Computed values

Zn$_2$Cd$_3$MgSe$_6$ (P3m1), +2.4% biaxial strain in the (11-20) plane, other dimensions held; HSE06 (remark: without LO-TO splitting); highest zone-center phonon: 288 cm-1